DFT results

1. LaTiPt2Ge2 (P-3m1, #164), same cell size and shape as LaTiNi2Ge2: HSE calculated band gap 0.00 eV
2. FrCsNaSb (P-3m1, #164): GGA-PBEsol lowest optical phonon at the zone centre (negative if imaginary) 29.48 cm⁻¹
3. SiC (P3m1, #156), uniaxially strained by -2% along [1-100]: B1WC calculated smallest direct gap 3.853 eV, median energy of the optical transitions 8.738 eV [expt.: unstrained SiC (cubic, F-43m): smallest direct gap 6.0 eV (300 K)]
4. CsRbLi2Te2 (P4mm, #99): LDA calculated smallest direct gap 2.336 eV
5. Mg3Y4Sn (R-3m, #166): r²SCAN-L (remark: doubtful: it includes the strain energy of another functional's geometry) formation energy -0.31 eV per atom
6. WGeO4 (Pnna, #52), (001)-plane biaxial strain: +2%: HSE calculated band gap 2.13 eV
7. ZrVSb (I4/mmm): LDA formation energy -0.49 eV per atom
8. KAlSe2 (I4/mcm), +1.2% biaxial strain in the (001) plane: HSE onset of strong absorption (10 per μm) 4.775 eV, reflectance at 589 nm 13.77 %, refractive index at 589 nm 2.180, extinction coefficient at 589 nm 0.000, refractive index at 193 nm 2.597, extinction coefficient at 193 nm 1.565